First-principles data

* Ca$_{2}$Cu$_{3}$Ga$_{4}$Al (P$\bar{4}$m2): r²SCAN rigidity modulus 37.0 GPa, Young's modulus 95.9 GPa, Poisson coefficient 0.29, mass density 5.37 g cm⁻³, bulk modulus −V(∂P/∂V) 77.3 GPa, universal elastic anisotropy index 0.33